DFT results

According to r2SCAN, Zn₂Ga₉Al in #123 has an imaginary part of the dielectric constant due to interband transitions at 3 eV of 4.5 and an imaginary part of the dielectric constant due to interband transitions at 5 eV of 1.4. According to r²SCAN+rVV10, LaScSb2 in R-3m has an imaginary part of the dielectric constant due to interband transitions at 3 eV of 13 and an imaginary part of the dielectric constant due to interband transitions at 5 eV of 8.9. At the r²SCAN+rVV10 level, Ba₂Au₃ZnBi₄ in #115 shows an imaginary part of the dielectric constant due to interband transitions at 0.5 eV of 45, an imaginary part of the dielectric constant due to interband transitions at 0.75 eV of 27, an imaginary part of the dielectric constant due to interband transitions at 1 eV of 18, an imaginary part of the dielectric constant due to interband transitions at 1.25 eV of 20, an imaginary part of the dielectric constant due to interband transitions at 1.5 eV of 20 and an imaginary part of the dielectric constant due to interband transitions at 2 eV of 17. According to r2SCAN, Sc3Cu3Ge2Si in P-62m has an imaginary part of the dielectric constant due to interband transitions at 3 eV of 16 and an imaginary part of the dielectric constant due to interband transitions at 5 eV of 11. According to r2SCAN, LaNi₄Au in #216 has an imaginary part of the dielectric constant due to interband transitions at 3 eV of 8.4 and an imaginary part of the dielectric constant due to interband transitions at 5 eV of 10. According to r2SCAN, Sr₃RhC₄ in #12 has an imaginary part of the dielectric constant due to interband transitions at 3 eV of 8.2 and an imaginary part of the dielectric constant due to interband transitions at 5 eV of 3.7. According to r2SCAN, Sc₂Rh₅SnSi₂ in #127 has an imaginary part of the dielectric constant due to interband transitions at 3 eV of 14 and an imaginary part of the dielectric constant due to interband transitions at 5 eV of 8.6. According to r²SCAN+rVV10, Ba₂AgAl in #160 has an imaginary part of the dielectric constant due to interband transitions at 3 eV of 3.2 and an imaginary part of the dielectric constant due to interband transitions at 5 eV of 3.2. At the r2SCAN level, Sc2TiGa9 in P4/mmm shows an imaginary part of the dielectric constant due to interband transitions at 0.5 eV of 79, an imaginary part of the dielectric constant due to interband transitions at 0.75 eV of 35, an imaginary part of the dielectric constant due to interband transitions at 1 eV of 25, an imaginary part of the dielectric constant due to interband transitions at 1.25 eV of 24, an imaginary part of the dielectric constant due to interband transitions at 1.5 eV of 27 and an imaginary part of the dielectric constant due to interband transitions at 2 eV of 36. According to r2SCAN, Ba₂ZnSn₇ in #115 has an imaginary part of the dielectric constant due to interband transitions at 0.5 eV of 35, an imaginary part of the dielectric constant due to interband transitions at 0.75 eV of 35, an imaginary part of the dielectric constant due to interband transitions at 1 eV of 37, an imaginary part of the dielectric constant due to interband transitions at 1.25 eV of 34, an imaginary part of the dielectric constant due to interband transitions at 1.5 eV of 25 and an imaginary part of the dielectric constant due to interband transitions at 2 eV of 21. At the r2SCAN level, Mg₄Ir₂B₃ in #12 shows an imaginary part of the dielectric constant due to interband transitions at 0.5 eV of 25, an imaginary part of the dielectric constant due to interband transitions at 0.75 eV of 20, an imaginary part of the dielectric constant due to interband transitions at 1 eV of 17, an imaginary part of the dielectric constant due to interband transitions at 1.25 eV of 13, an imaginary part of the dielectric constant due to interband transitions at 1.5 eV of 10 and an imaginary part of the dielectric constant due to interband transitions at 2 eV of 11. According to r2SCAN, LaMg₉Pt₂ in #141 has an imaginary part of the dielectric constant due to interband transitions at 0.5 eV of 122, an imaginary part of the dielectric constant due to interband transitions at 0.75 eV of 71, an imaginary part of the dielectric constant due to interband transitions at 1 eV of 48, an imaginary part of the dielectric constant due to interband transitions at 1.25 eV of 34, an imaginary part of the dielectric constant due to interband transitions at 1.5 eV of 25 and an imaginary part of the dielectric constant due to interband transitions at 2 eV of 14. At the r2SCAN level, BaPt₂GaGe in #107 shows an imaginary part of the dielectric constant due to interband transitions at 0.5 eV of 55, an imaginary part of the dielectric constant due to interband transitions at 0.75 eV of 30, an imaginary part of the dielectric constant due to interband transitions at 1 eV of 18, an imaginary part of the dielectric constant due to interband transitions at 1.25 eV of 14, an imaginary part of the dielectric constant due to interband transitions at 1.5 eV of 15 and an imaginary part of the dielectric constant due to interband transitions at 2 eV of 6.0. At the r2SCAN level, Ni₂CuAuN in #123 shows an imaginary part of the dielectric constant due to interband transitions at 0.5 eV of 30, an imaginary part of the dielectric constant due to interband transitions at 0.75 eV of 26, an imaginary part of the dielectric constant due to interband transitions at 1 eV of 25, an imaginary part of the dielectric constant due to interband transitions at 1.25 eV of 19, an imaginary part of the dielectric constant due to interband transitions at 1.5 eV of 15 and an imaginary part of the dielectric constant due to interband transitions at 2 eV of 19. According to r2SCAN, PrScGe in #139 has an imaginary part of the dielectric constant due to interband transitions at 0.5 eV of 18, an imaginary part of the dielectric constant due to interband transitions at 0.75 eV of 15, an imaginary part of the dielectric constant due to interband transitions at 1 eV of 18, an imaginary part of the dielectric constant due to interband transitions at 1.25 eV of 15, an imaginary part of the dielectric constant due to interband transitions at 1.5 eV of 19 and an imaginary part of the dielectric constant due to interband transitions at 2 eV of 18. According to r2SCAN, YAuAl4Si2 in R-3m has an imaginary part of the dielectric constant due to interband transitions at 3 eV of 16 and an imaginary part of the dielectric constant due to interband transitions at 5 eV of 9.5. According to r2SCAN, Ca₆Zn₅Al in #65 has an imaginary part of the dielectric constant due to interband transitions at 3 eV of 6.2 and an imaginary part of the dielectric constant due to interband transitions at 5 eV of 4.0. According to r2SCAN, CaCu4P3 in P4/mmm has an imaginary part of the dielectric constant due to interband transitions at 0.5 eV of 33, an imaginary part of the dielectric constant due to interband transitions at 0.75 eV of 14, an imaginary part of the dielectric constant due to interband transitions at 1 eV of 7.3, an imaginary part of the dielectric constant due to interband transitions at 1.25 eV of 4.1, an imaginary part of the dielectric constant due to interband transitions at 1.5 eV of 5.9 and an imaginary part of the dielectric constant due to interband transitions at 2 eV of 8.0. At the r2SCAN level, Li2Ag2Al in C2/m shows an imaginary part of the dielectric constant due to interband transitions at 0.5 eV of 28, an imaginary part of the dielectric constant due to interband transitions at 0.75 eV of 14, an imaginary part of the dielectric constant due to interband transitions at 1 eV of 8.5, an imaginary part of the dielectric constant due to interband transitions at 1.25 eV of 6.8, an imaginary part of the dielectric constant due to interband transitions at 1.5 eV of 6.6 and an imaginary part of the dielectric constant due to interband transitions at 2 eV of 6.0. According to r²SCAN+rVV10, BiInSe₂ in #166 has an imaginary part of the dielectric constant due to interband transitions at 3 eV of 20 and an imaginary part of the dielectric constant due to interband transitions at 5 eV of 3.6. According to r2SCAN, Sc₃PdGa₃Si₂ in #189 has an imaginary part of the dielectric constant due to interband transitions at 0.5 eV of 38, an imaginary part of the dielectric constant due to interband transitions at 0.75 eV of 22, an imaginary part of the dielectric constant due to interband transitions at 1 eV of 24, an imaginary part of the dielectric constant due to interband transitions at 1.25 eV of 23, an imaginary part of the dielectric constant due to interband transitions at 1.5 eV of 22 and an imaginary part of the dielectric constant due to interband transitions at 2 eV of 24. At the r2SCAN level, Ba₂InSnO₆ in #225 shows an imaginary part of the dielectric constant due to interband transitions at 3 eV of 0.06 and an imaginary part of the dielectric constant due to interband transitions at 5 eV of 0.77. At the r2SCAN level, CaMgGa in P-62m shows an imaginary part of the dielectric constant due to interband transitions at 3 eV of 9.8 and an imaginary part of the dielectric constant due to interband transitions at 5 eV of 3.1. According to r2SCAN, HfNiP in #187 has an imaginary part of the dielectric constant due to interband transitions at 3 eV of 13 and an imaginary part of the dielectric constant due to interband transitions at 5 eV of 12. According to r2SCAN, Y₂In₃Al₃ in #47 has an imaginary part of the dielectric constant due to interband transitions at 3 eV of 13 and an imaginary part of the dielectric constant due to interband transitions at 5 eV of 8.4. At the r2SCAN level, AgAuZn6 in P-6m2 shows an imaginary part of the dielectric constant due to interband transitions at 3 eV of 15 and an imaginary part of the dielectric constant due to interband transitions at 5 eV of 2.6. According to r2SCAN, Ca₂LaPt₂ in #11 has an imaginary part of the dielectric constant due to interband transitions at 0.5 eV of 51, an imaginary part of the dielectric constant due to interband transitions at 0.75 eV of 44, an imaginary part of the dielectric constant due to interband transitions at 1 eV of 28, an imaginary part of the dielectric constant due to interband transitions at 1.25 eV of 20, an imaginary part of the dielectric constant due to interband transitions at 1.5 eV of 17 and an imaginary part of the dielectric constant due to interband transitions at 2 eV of 11. At the r2SCAN level, Ca₂AuGa₄Al₃ in #115 shows an imaginary part of the dielectric constant due to interband transitions at 3 eV of 18 and an imaginary part of the dielectric constant due to interband transitions at 5 eV of 5.5. According to r2SCAN, Ag₅Al₂ in #12 has an imaginary part of the dielectric constant due to interband transitions at 0.5 eV of 42, an imaginary part of the dielectric constant due to interband transitions at 0.75 eV of 26, an imaginary part of the dielectric constant due to interband transitions at 1 eV of 16, an imaginary part of the dielectric constant due to interband transitions at 1.25 eV of 13, an imaginary part of the dielectric constant due to interband transitions at 1.5 eV of 12 and an imaginary part of the dielectric constant due to interband transitions at 2 eV of 14. According to r2SCAN, SrRh2SiAs in I4mm has an imaginary part of the dielectric constant due to interband transitions at 0.5 eV of 40, an imaginary part of the dielectric constant due to interband transitions at 0.75 eV of 27, an imaginary part of the dielectric constant due to interband transitions at 1 eV of 22, an imaginary part of the dielectric constant due to interband transitions at 1.25 eV of 16, an imaginary part of the dielectric constant due to interband transitions at 1.5 eV of 15 and an imaginary part of the dielectric constant due to interband transitions at 2 eV of 16. At the r2SCAN level, Ti₂ZnGa₃ in #65 shows an imaginary part of the dielectric constant due to interband transitions at 3 eV of 17 and an imaginary part of the dielectric constant due to interband transitions at 5 eV of 16. At the r2SCAN level, HfZrBiAs in P-6m2 shows an imaginary part of the dielectric constant due to interband transitions at 3 eV of 19 and an imaginary part of the dielectric constant due to interband transitions at 5 eV of 9.4.